Computed values

Task: estimate the r²SCAN result for Ba6Pt2Zn (P-31m).
Answer: bulk modulus B_0 18 GPa